Simulation summary

SrCaSiO4 (space group P2_1/c) by hybrid DFT (HSE06) -> magnetic moment per atom 0.0 Bohr magnetons per atom
ZrPtGa (space group P-62c) by DFT (r2SCAN) -> magnetic moment per atom 0.0 Bohr magnetons per atom
LaMnO3 (space group C2/c) by r²SCAN+U -> magnetic moment per atom 0.8 Bohr magnetons per atom
Rh5B (space group Cmcm) by DFT (r2SCAN) -> magnetic moment per atom 0.1 Bohr magnetons per atom
LuScN2 (space group R-3m) by DFT (r2SCAN) -> magnetic moment per atom 0.0 Bohr magnetons per atom
Mn4Co4BP3 (space group Pm) by DFT (r2SCAN) -> magnetic moment per atom 1.2 Bohr magnetons per atom
Tl3BaCl5 (space group I4/mmm) by r²SCAN+rVV10 -> magnetic moment per atom 0.0 Bohr magnetons per atom
Li5V3O8 (space group R-3m) by DFT (r2SCAN) -> magnetic moment per atom 0.0 Bohr magnetons per atom
CaNbF7 (space group Imma) by hybrid DFT (HSE06) -> magnetic moment per atom 0.0 Bohr magnetons per atom
NOF (space group Pnma) by HSE06+D3 -> magnetic moment per atom 0.0 Bohr magnetons per atom
ThBC8 (space group P-1) by r²SCAN+rVV10 -> magnetic moment per atom 0.0 Bohr magnetons per atom
ThZnSbN (space group P4/nmm) by DFT (r2SCAN) -> magnetic moment per atom 0.0 Bohr magnetons per atom
FeCrVO7 (space group R3) by r²SCAN+U -> magnetic moment per atom 0.0 Bohr magnetons per atom
NaNi2TeO6 (space group P1) by r²SCAN+rVV10 -> magnetic moment per atom 0.0 Bohr magnetons per atom
KTl2MnCl5 (space group P4/mmm) by r²SCAN+rVV10 -> magnetic moment per atom 0.0 Bohr magnetons per atom
SrBe2P2 (space group P-3m1) by hybrid DFT (HSE06) -> magnetic moment per atom 0.0 Bohr magnetons per atom
V3(P2O7)F2 (space group P-3m1) by r²SCAN+U -> magnetic moment per atom 0.0 Bohr magnetons per atom
V5F18 (space group C2/m) by r²SCAN+U (remark: the magnetic order is undecided) -> magnetic moment per atom 0.2 Bohr magnetons per atom
KNb2O3N (space group Pmm2) by r²SCAN+rVV10 -> magnetic moment per atom 0.0 Bohr magnetons per atom
Y2O2(CN2) (space group P-3m1) by DFT (r2SCAN) -> magnetic moment per atom 0.0 Bohr magnetons per atom
ordered AlAs0.5P0.5 (space group I-42d) by hybrid DFT (HSE06) -> magnetic moment per atom 0.0 Bohr magnetons per atom
Ba2LaReO6 (space group I4/m) by DFT (r2SCAN) -> magnetic moment per atom 0.0 Bohr magnetons per atom
HfO2 (space group I4_1/acd) by r²SCANh -> magnetic moment per atom 0.0 Bohr magnetons per atom
DyPtSb (space group F-43m) by DFT-PBE (remark: 4f moments left out) -> magnetic moment per atom 0.0 Bohr magnetons per atom